First-principles data

| compound | symmetry | system | functional | elastic constant C33 [GPa] | elastic constant C44 [GPa] | Poisson's ratio (Hill average) | longitudinal speed of sound in a polycrystal [km/s] | transverse speed of sound in a polycrystal [km/s] | elastic Debye temperature [K] |
|---|---|---|---|---|---|---|---|---|---|
| ordered Ge0.25Si0.75 | #115 | on the lattice of SnSi3 | PBEsol | 106.8 | 59.95 | 0.106 | 6.511 | 4.322 | 493.3 |